Calculated properties

- CsK₂CdF₅(100) slab [Immm], 8.7 Å slab: HSE calculated smallest direct gap 5.976 eV
- Rb2NbI6 [Fm-3m]: r2SCAN+rVV10 (remark: doubtful: it includes the strain energy of another functional's geometry) formation energy -1.33 eV per atom
- Tl₂SeI₄(101) slab [I4/mmm], 11.7 Å slab: r2SCAN+SOC ionization energy 5.43 eV
- Ca₃Lu₄O₉ [R3]: HSE calculated widest gap near the Fermi level 5.354 eV, calculated gap between filled and empty levels 5.354 eV
- phenacite-type Ge₃N₄, Zn(Ge), substitution level 1/18: vdW-DF-cx (remark: doubtful: the moment doesn't fit the electron count, so bands are partly filled on this k-mesh) calculated widest gap near the Fermi level 1.802 eV, calculated gap between filled and empty levels 0.000 eV
- CrTiSiN(112̄0) slab [R3m], 4.3 Å slab: PET-OMat-S (machine-learned potential) surface energy 1.64 J/m²
- Pd₅Al₂(001) slab [C2/c], 10.7 Å slab: BEEF-vdW work function 4.78 eV
- Al₃As₂Sb [Pm], Sb(As)× (site 3 of 4), 48-atom supercell, referenced to the pure elements: HSE formation energy 0.68 eV
- YFeF₆ [Fm3̄m]: HISS calculated band gap 6.57 eV
- NbNiSi₂(100) slab [P4/nmm], 8.9 Å slab: HISS (remark: doubtful: it includes the strain energy of another functional's geometry) surface energy 2.67 J/m²
- TaSi₂ [P3₁12], Al(Ta), substitution level 1/9: DFT-LDA (remark: doubtful: it includes the strain energy of another functional's geometry) substitution energy 3.03 eV
- Ca₂LaIr [Pnma]: GGA-PBEsol volume 29.3 Å³ per atom